formula	symmetry	system	method	remark	result
LaScAl2O6	P4/mmm	1 + 1 superlattice	DFT-PBEsol	-	atomic volume 10.1 Å³/atom
CuAgAlFeS4	I-4	1 + 1 superlattice	SevenNet-l3i5 (machine-learned potential)	not the ground state	Hill shear modulus 18.50 GPa; E_VRH 50.62 GPa; elastic tensor component C11 80.80 GPa; elastic tensor component C12 58.51 GPa; elastic tensor component C13 55.03 GPa; elastic tensor component C33 79.16 GPa